Computed values

Compound & Space group & System & Theory & Remark & Defect formation enthalpy ΔH_f [eV] \\
\hline
Ga2Al3N4P & R3m, rhombohedral & neutral nitrogen vacancy (site 2 of 4), 30-atom cell, from the pure elements & PBEsol & doubtful: it relaxed to a cell whose proportions differ from the given one's by over 8% & 2.8 \\
Ga5N4P & R3m, rhombohedral & neutral gallium self-interstitial, 30-atom cell, from the pure elements & r²SCAN & - & 4.6 \\